{"formula": "amorphous InGaZnO4 cooled from the melt at 270 K/ps", "case": "O atom (neighbours Ga at 1.84 Å (which has 4 O), Zn at 1.94 Å (4 O), Zn at 1.97 Å (4 O), In at 2.52 Å (6 O)), no defects, quench #5", "xc": "r²SCAN ΔSCF", "remark": "not checked against measurements; a learned potential made the glass", "O 1s chemical shift in binding energy, referenced to the average of all O sites in the defect-free film [eV]": 0.48}